Computed values

formula & space group & system & measured & theory & remark & formation energy per atom [eV per atom] \\
\hline
HfZrPt2Se4Te4 & Cm & - & - & rVV10 & - & -0.7 \\
BaNbCuAs2 & I-4m2 & - & - & HSE06 & doubtful: it includes the strain energy of another functional's geometry & -0.7 \\
MgCrCl6 & R-3 & - & - & HSE06 & - & -1.2 \\
TaRhNiCu & I-4m2 & - & - & WC & - & -0.4 \\
Rb2Pt3Te4 & Fmmm & - & - & SCAN & doubtful: it includes the strain energy of another functional's geometry & -0.7 \\
VPd2Cu & P4/mmm & - & - & r²SCAN+rVV10 & doubtful: it includes the strain energy of another functional's geometry & -0.2 \\
Cu2Bi2O2SSe & P4mm & - & - & r²SCAN+D3(BJ) & - & -0.8 \\
Ti3NbC4 & R-3m & - & - & HSE06 & - & -1.0 \\
ordered RbTa0.75Nb0.25O3 & Im-3m & - & - & PBEsol & - & -2.6 \\
Ti4AgAl5 & P4/mmm & - & - & PBEsol & - & -0.4 \\
La2ZnIn3 & Cm & - & - & BEEF-vdW & doubtful: it includes the strain energy of another functional's geometry & -0.4 \\
TaNbBi2 & Pmm2 & - & - & r2SCAN & - & 0.4 \\
ordered Ta1.25Nb0.75Pt & I4mm & - & - & optB88-vdW & doubtful: it includes the strain energy of another functional's geometry & -0.4 \\
PdNi2ZnCd2 & I4mm & - & - & HSE06 & - & -0.2 \\
SrCdAgSn2 & I-4m2 & - & - & PBEsol & - & -0.4 \\
NaS3 & Imm2 & - & - & MS0 & doubtful: it includes the strain energy of another functional's geometry & -0.5 \\
MnRh & Pm-3m & - & - & PBEsol & - & -0.1 \\
LaSc2NC2 & P-3m1 & - & - & r2SCAN & - & -0.6 \\
Zr2Co2BiSb & P-4m2 & m/n superlattice, m = 1, n = 1 & - & r2SCAN & - & -0.6 \\
MgYAlSn2 & P3m1 & - & - & r2SCAN & - & -0.4 \\
TiMo3S2Se6 & P3m1 & - & - & HSE06+D3(BJ) & - & -0.9 \\
V10CuAg & C2/m & - & - & LDA & doubtful: it includes the strain energy of another functional's geometry & 0.1 \\
IrPtAl2 & Fm-3m & - & - & MS1 & - & -1.0 \\
Cs2Na2Mg4SbAs3 & I4mm & - & - & PBEsol & - & -0.6 \\
Hf6Ag5Au & Cmm2 & - & - & r2SCAN & - & -0.2 \\
As4Se3 & R-3m & - & - & vdW-DF3-opt1 & - & -0.1 \\
AgAu & P4/nmm & - & Ag0.5Au0.5 (alloy, Fm-3m): formation enthalpy = -0.95 kcal/mol (solid solution) & r²SCAN-L & - & 0.0 \\
In2GeSb2Te7 & P-3m1 & - & - & LDA & doubtful: it includes the strain energy of another functional's geometry & -0.1 \\
Cu3Sn & P63/mmc & - & Cu3Sn (phase not stated): formation enthalpy = -8 kcal/mol, or -0.087 eV/atom (298 K) & HSE06 & doubtful: it includes the strain energy of another functional's geometry & 0.0 \\
Hf2VS3Se3 & P3m1 & - & - & vdW-DF-C09 & doubtful: it includes the strain energy of another functional's geometry & -1.3 \\
La2Co2O3S2 & I4/mmm & - & - & WC & not the ground state; doubtful: it includes the strain energy of another functional's geometry & -2.0 \\
KTlHfF6 & P312 & - & - & SCAN & - & -3.4 \\